First-principles data

AM05 predicts that Hg2SnSiP4 (space group I-4) has a theoretical minimum direct energy gap of 0.431 eV.
PBE0 predicts that PbZn5S4Se2 (space group P3m1, trigonal) has a theoretical minimum direct energy gap of 2.411 eV.